Calculated properties

- K2WBr3Cl3 (space group Fmm2, No. 42): r2SCAN meta-GGA (remark: doubtful: the cell and its end members may not have kept one structure) mixing energy relative to K2WCl6 and K2WBr6 in the Fm-3m structure 2.591 meV per atom